Calculated properties

Formula	System	Functional	Remark	Solute binding energy at the most stable site relative to a substitutional site in bulk Cu, negative if bound [eV]
F at the Σ7 symmetric tilt GB with (321) boundary plane and [-111] rotation axis in fcc Cu	one solute atom per 0.96 nm²	r²SCAN	this method missed its lab check	-1.05